DFT results

When Al3PAsSb (space group P3m1) (under +2.4% of biaxial strain in the (0001) plane (on the ordered crystal's own axes)) is calculated with r2SCAN0, the calculated maximum bandgap in the neighbourhood of the Fermi energy is 2.257 eV and the calculated HOMO-LUMO gap is 2.257 eV.

We ran vdW-DF3-opt2 on V15W (space group Cmmm) and found that its N(E) within ~0.4 eV of E_F is 1.583 states/eV per atom.

When the point defect Zn_Ga in hexagonal Ga3Sc10As3 (space group P-62m) (1/6 substitution) is calculated with r2SCAN+SOC, the N(E) within ~0.4 eV of E_F is 0.681 states/eV per atom.

When Se substituting for O (5-fold site) in Sr2NiPoO6 (space group C2/m) (1 in 18) is calculated with PBEsol0 (remark: doubtful: the cell isn't fully relaxed), the calculated maximum bandgap in the neighbourhood of the Fermi energy is 1.446 eV and the calculated HOMO-LUMO gap is 1.446 eV.

We ran HSE12s on the cubic RuCa2H6(111) surface (space group Fm-3m) (16.4 Å thick film) and found that its calculated band gap is 4.06 eV.

When SrMgSn (space group Pnma) is calculated with HSE06, the calculated band gap is 0.00 eV.

We ran LAK on the orthorhombic GaCdNO(110) surface (space group Pca2_1) (8.9 Å thick film) (remark: doubtful: it includes the strain energy of another functional's geometry) and found that its surface energy per unit area is 1.64 J/m2.

We ran rVV10 on a two-dimensional (2D) nanosheet of monoclinic Mo2W3S5Se5 (space group Cm) (thickness 1 layer) and found that its formation enthalpy is -0.63 eV/atom.

When monoclinic W3Se2S3Te (space group Cm) is calculated with rev-vdW-DF2, the orientationally averaged effective hole mass (harmonic average) is 0.892 m₀ and the ΔE_mix vs. Cm W3Se5Te and Cm W3S5Te is -3.327 meV/atom.

When the point defect Sn_Ge (next to 4 Si) in orthorhombic SiGe (space group Imm2) (1/16 substitution) is calculated with r2SCAN, the lattice constant a is 7.894 Å, the b lattice parameter is 7.896 Å, the lattice constant c is 11.13 Å, the average distance from the dopant site to its 4 nearest neighbors is 2.537 Å and the change in average atomic volume is 1.633 %.

We ran r2SCAN on the cubic AlRuCrHf(110) surface (space group F-43m) (6.6 Å thick film) and found that its calculated band gap is 0.00 eV.

When cubic perovskite thallium manganese chloride (space group Pm-3m) is calculated with HISS, the calculated maximum bandgap in the neighbourhood of the Fermi energy is 5.543 eV, the calculated HOMO-LUMO gap is 5.543 eV and the largest on-site spin moment is 4.598 μ_B. In the lab, TlMnCl3 (phase not stated) shows an ordered moment of 4.7 μB (for Mn, 4.2 K, neutron diffraction).

When the neutral point defect Pd_Sb in monoclinic PdTi8Si2Sb4 (space group C2) (30-atom cell, chemical potentials of the pure elements) is calculated with SevenNet-l3i5 (machine-learned potential), the E_f is 0.92 eV.

We ran HSE06 on the neutral point defect V_Fr in orthorhombic MgFr2S2 (space group Ibam) (supercell of 30 atoms) (remark: doubtful: the k-mesh, or the interpolation on it, may be too coarse) and found that its calculated maximum bandgap in the neighbourhood of the Fermi energy is 2.991 eV.

We ran mBEEF on hexagonal PdBaO3 (space group P6_3mc) and found that its m_e* is 1.84 m₀.

We ran LDA on 211 MAX phase AlTi2C and found that its N(E) within ~0.4 eV of E_F is 0.415 states/eV per atom.

We ran r2SCAN on Pd5PbBi (space group P4/mmm) and found that its volume per atom is 18.6 Å³/atom.

When MgLa2MnO6 (space group R-3) is calculated with LDA, the largest on-site spin moment is 2.837 μ_B.

We ran HSE06+D3(BJ) on 2H-niobium disulfide (space group P6_3/mmc) (remark: doubtful: the cells may differ in a second way, such as a distortion that only some of them made, so their differences needn't come from the stated change) and found that its N(E) within ~0.4 eV of E_F is 0.613 states/eV per atom.

When trigonal Sn3VSe8 (space group P-3m1) is calculated with MACE-MPA-0 (machine-learned potential) (remark: doubtful: it includes the strain energy of another functional's geometry), the formation enthalpy is -0.39 eV/atom.

We ran HSE06 on the tetragonal Ti5Se4(101) surface (space group I4/m) (6.5 Å thick film) and found that its calculated band gap is 0.00 eV.

When the orthorhombic Sn5In2(100) surface (space group Immm) (5.0 Å thick film) is calculated with WC (remark: doubtful: it includes the strain energy of another functional's geometry), the surface energy per unit area is 0.46 J/m2.

When a neutral Se-on-Te antisite (site 3 of 3) in Sr6SeTe5 (space group C2/m) (36-atom cell, from the pure elements) is calculated with SevenNet-l3i5 (machine-learned potential), the E_f is -0.52 eV.

We ran HSE06 on the monoclinic NbAlSc2O7(010) surface (space group Cm) (8.9 Å thick film) and found that its CBM depth below vacuum is 1.98 eV.